First-principles data

compound  space group  system  functional  remark  result
Ag0.5Cu0.5GaO2  R-3m, no. 166  randomly substituted solid solution  r2SCAN meta-GGA  -  mixing energy 12.9 meV/atom; interaction parameter 0.206 eV per shared site; density 6.81 g/cm³; volume above Vegard's law -0.1 %
AgIn0.75As0.25Se2  R-3m, no. 166  randomly substituted solid solution  r2SCAN meta-GGA  -  mixing energy -8.3 meV/atom; interaction parameter -0.178 eV per shared site; density 6.89 g/cm³; volume above Vegard's law 0.3 %
Ca0.75Y0.25VO3  Pnma, no. 62  randomly substituted solid solution  r2SCAN+U  -  mixing energy -7.4 meV/atom; interaction parameter -0.198 eV per shared site; net spin moment 0.00 μB/atom; density 4.62 g/cm³; volume above Vegard's law -0.3 %
CdMgSe (Cd content 37.1%)  F-43m, no. 216  randomly substituted solid solution  r2SCAN+rVV10  -  mixing energy 1.5 meV/atom; interaction parameter 0.013 eV per shared site; density 4.20 g/cm³; volume above Vegard's law -0.1 %
Ga0.75Cu0.25N  P6_3mc, no. 186  randomly substituted solid solution  r2SCAN meta-GGA  -  mixing energy 85.7 meV/atom; interaction parameter 0.914 eV per shared site; net spin moment 0.15 μB/atom; density 6.03 g/cm³; volume above Vegard's law 1.2 %
RuAl0.5Ga0.5  Pm-3m  random alloy  r2SCAN meta-GGA  -  mixing energy -6.0 meV/atom; interaction parameter -0.048 eV per shared site; density 9.28 g/cm³; volume above Vegard's law -0.1 %
Ca3Ge0.476Pb0.524O  Pm-3m, no. 221  randomly substituted solid solution  r2SCAN meta-GGA  -  mixing energy 3.8 meV/atom; interaction parameter 0.077 eV per shared site; density 4.26 g/cm³; volume above Vegard's law 0.0 %
Al0.631Ga0.369P  F-43m  random alloy  r2SCAN meta-GGA  -  mixing energy 2.6 meV/atom; interaction parameter 0.023 eV per shared site; density 2.99 g/cm³; volume above Vegard's law 0.0 %
Ba2Ir0.467Sn0.533O4  I4/mmm, no. 139  randomly substituted solid solution  r2SCAN meta-GGA  -  mixing energy 0.8 meV/atom; interaction parameter 0.023 eV per shared site; net spin moment 0.07 μB/atom; density 7.30 g/cm³; volume above Vegard's law 0.3 %
GaN0.979Sb0.021  P63mc  random alloy  r2SCAN meta-GGA  -  mixing energy 56.8 meV/atom; interaction parameter 5.564 eV per shared site; density 6.14 g/cm³; volume above Vegard's law 0.0 %
In0.875Mo0.125N  P6_3mc, no. 186  randomly substituted solid solution  r2SCAN meta-GGA  -  mixing energy 77.7 meV/atom; interaction parameter 1.420 eV per shared site; net spin moment 0.14 μB/atom; density 6.77 g/cm³; volume above Vegard's law 2.6 %
Ni0.5Mn0.5WO4  P2/c, no. 13  randomly substituted solid solution  r2SCAN+U  -  mixing energy 4.6 meV/atom; interaction parameter 0.110 eV per shared site; net spin moment 0.00 μB/atom; density 7.57 g/cm³; volume above Vegard's law -0.2 %
GeSnSe (Ge content 25%)  Pnma, no. 62  randomly substituted solid solution  r2SCAN+rVV10  -  mixing energy 4.6 meV/atom; interaction parameter 0.049 eV per shared site; density 5.86 g/cm³; volume above Vegard's law 0.3 %
Y1.5In4.5WO12  R-3, no. 148  randomly substituted solid solution  r2SCAN meta-GGA  -  mixing energy 9.3 meV/atom; interaction parameter 0.157 eV per shared site; density 7.08 g/cm³; volume above Vegard's law 0.4 %
Nb2.25V0.75B4  Immm, no. 71  randomly substituted solid solution  r2SCAN meta-GGA  -  mixing energy 35.9 meV/atom; interaction parameter 0.447 eV per shared site; density 6.89 g/cm³; volume above Vegard's law 0.8 %
LaV0.5Cr0.5O3  P21/c  random alloy  r2SCAN+U  -  mixing energy 2.2 meV/atom; interaction parameter 0.043 eV per shared site; net spin moment 0.00 μB/atom; density 6.61 g/cm³; volume above Vegard's law 0.1 %
In0.375Ga0.625Se  P-6m2  random alloy  r2SCAN+rVV10  -  mixing energy 12.3 meV/atom; interaction parameter 0.105 eV per shared site; density 5.21 g/cm³; volume above Vegard's law 0.4 %
Sn0.881Ti0.119O2  P4_2/mnm, no. 136  randomly substituted solid solution  r2SCAN meta-GGA  -  mixing energy 11.8 meV/atom; interaction parameter 0.336 eV per shared site; density 6.62 g/cm³; volume above Vegard's law 0.1 %
La2Sn1.8Zr0.2O7  Fd-3m  random alloy  r2SCAN meta-GGA  -  mixing energy 0.6 meV/atom; interaction parameter 0.036 eV per shared site; density 6.67 g/cm³; volume above Vegard's law 0.0 %
SiGe (Ge content 62.7%)  Fd-3m, no. 227  randomly substituted solid solution  r2SCAN meta-GGA  -  mixing energy 9.2 meV/atom; interaction parameter 0.039 eV per shared site; density 4.29 g/cm³; volume above Vegard's law -0.4 %
(Y0.75Ca0.25)2Ru2O7  Fd-3m, no. 227  randomly substituted solid solution  r2SCAN meta-GGA  -  mixing energy -17.8 meV/atom; interaction parameter -0.522 eV per shared site; density 5.92 g/cm³; volume above Vegard's law 0.0 %
V0.233Mn0.767B  Cmcm, no. 63  randomly substituted solid solution  r2SCAN meta-GGA  -  mixing energy 34.7 meV/atom; interaction parameter 0.388 eV per shared site; net spin moment 0.80 μB/atom; density 6.29 g/cm³; volume above Vegard's law 0.7 %
B0.967Mn0.033N  P6_3/mmc, no. 194  randomly substituted solid solution  r2SCAN+rVV10  The cell didn't keep the structure that is given, since its atoms moved up to 1.1 Å from their sites, so its values are those of a distorted form  mixing energy 60.8 meV/atom; interaction parameter 3.775 eV per shared site; net spin moment 0.07 μB/atom; density 2.41 g/cm³; volume above Vegard's law 1.3 %
Si2.25Fe0.75N4  P6_3/m, no. 176  randomly substituted solid solution  r2SCAN meta-GGA  -  mixing energy 89.1 meV/atom; interaction parameter 1.109 eV per shared site; density 3.49 g/cm³; volume above Vegard's law 2.5 %
Ru0.25Mn0.75Si  P2_13, no. 198  randomly substituted solid solution  r2SCAN meta-GGA  -  mixing energy 4.6 meV/atom; interaction parameter 0.050 eV per shared site; net spin moment 0.88 μB/atom; density 6.38 g/cm³; volume above Vegard's law 1.5 %
AgIn0.233Al0.767O2  R-3m  random alloy  r2SCAN meta-GGA  -  mixing energy 34.4 meV/atom; interaction parameter 0.770 eV per shared site; density 6.59 g/cm³; volume above Vegard's law -0.1 %
W(S0.8635Te0.1365)2  R3m, no. 160  randomly substituted solid solution  r2SCAN+rVV10  -  mixing energy 17.5 meV/atom; interaction parameter 0.223 eV per shared site; density 7.75 g/cm³; volume above Vegard's law 2.7 %
Ca2Ge0.625Si0.375O4  Pnma, no. 62  randomly substituted solid solution  r2SCAN meta-GGA  -  mixing energy 1.6 meV/atom; interaction parameter 0.047 eV per shared site; density 3.35 g/cm³; volume above Vegard's law 0.0 %
AlSbP (P content 25.5%)  F-43m, no. 216  randomly substituted solid solution  r2SCAN+rVV10  -  mixing energy 39.4 meV/atom; interaction parameter 0.416 eV per shared site; density 3.91 g/cm³; volume above Vegard's law -0.5 %
Ca0.75Y0.25Mo6S8  R-3, no. 148  randomly substituted solid solution  r2SCAN meta-GGA  -  mixing energy -0.3 meV/atom; interaction parameter -0.025 eV per shared site; density 5.25 g/cm³; volume above Vegard's law 0.4 %
ZnSn(Sb0.375As0.625)2  I-42d, no. 122  randomly substituted solid solution  r2SCAN+rVV10  -  mixing energy 18.2 meV/atom; interaction parameter 0.156 eV per shared site; density 5.64 g/cm³; volume above Vegard's law 0.0 %
BaZr0.476Ti0.524O3  Pm-3m, no. 221  randomly substituted solid solution  r2SCAN meta-GGA  -  mixing energy 1.9 meV/atom; interaction parameter 0.039 eV per shared site; density 6.09 g/cm³; volume above Vegard's law 0.9 %